FrH [Pm-3m]
functional: r2SCAN
remark: with spin-orbit coupling
signed distance to the hull of all other phases (positive above): 31 meV per atom